First-principles data

formula	space group	theory	mean linear thermal expansion coefficient at 300 K (full QHA, PBEsol) [ppm/K]	absolute ratio of negative- to positive-Grüneisen mode contributions to thermal expansion at 300 K (PBEsol) [%]
Mo3NiPt2	Pmma	DFT (PBEsol)	7.3	0.00